First-principles data

* pristine GaAs (110) facet, surface Ga atom (bonded to 3 As, and to O of the adsorbate; 0.5 Å below the adsorbate-free surface's top heavy atom) beside intact adsorbed H2O, coverage = 0.74/nm2: r²SCAN+rVV10 Ga-As bond length (min) 2.43 angstrom, Ga-As bond length (max) 2.45 angstrom, Ga(surface)-O(adsorbate) bond distance 2.13 angstrom